{"formula": "RhSi", "sg": "Pnma", "case": "P trapped at a vacancy of Si, P next to 6 Rh and 2 Si", "xc": "RPBE on rescaled r2SCAN geometries", "remark": "not checked against measurements; the lowest interstitial has a host atom off its site, which may take a high barrier to reach; in the undisturbed crystal it would dissolve less, bind to vacancies more strongly and perhaps move faster", "Eb of interstitial P to the vacancy (no ZPE, Eb > 0 for attraction) [eV]": 5.04, "P–vacancy binding energy (relative to interstitial P, positive for attraction, with r2SCAN ZPE correction) [eV]": 5.04}
{"formula": "molybdenum nitride MoN", "sg": "Pnma", "case": "P bound to the N vacancy, P next to 6 Mo and 6 N", "xc": "r2SCAN+rVV10 on rescaled r2SCAN geometries", "remark": "not checked against measurements; the small cell strains the interstitial, raising its energy", "Eb of interstitial P to the vacancy (no ZPE, Eb > 0 for attraction) [eV]": 4.50, "P–vacancy binding energy (relative to interstitial P, positive for attraction, with r2SCAN ZPE correction) [eV]": 4.50}